| Crystal | Symmetry | Case | Functional | Remark | a_iso(⁷³Ge) [MHz] | b(⁷³Ge) (hyperfine tensor with A∥ = a + 2b) [MHz] |
|---|---|---|---|---|---|---|
| tetragonal germanium oxide | - | Ir incorporated on the Ge sublattice (Ir(Ge)), charge +1, spin 1, about D2h symmetry, nucleus: Ge with 6 O at 1.87 to 1.95 Å, 3.47 Å from the atom with the most spin, mean of 4 alike | PBEsol on HSE06 geometries | the isotropic part lacks core polarization | 1.10 | -0.02 |
| diamond-cubic Ge | Fd-3m | B on Ge's site next to S on Ge's site, at the measured lattice, charge 0, spin 1/2, about Cs symmetry, nucleus: Ge with 3 Ge at 2.42 to 2.43 Å, with the most spin | PBEsol on HSE06 geometries | the isotropic part lacks core polarization | -73.3 | -14.0 |
| zincblende Si₀.₅Ge₀.₅ | - | Se incorporated on the Si sublattice (Se(Si)), an ordered alloy, charge +1, spin 1/2, about Td symmetry, nucleus: Ge with 4 Si at 2.40 Å, 3.93 Å from the atom with the most spin, mean of 12 alike | r2SCAN on HSE06 geometries | the isotropic part lacks core polarization | -2.10 | -0.12 |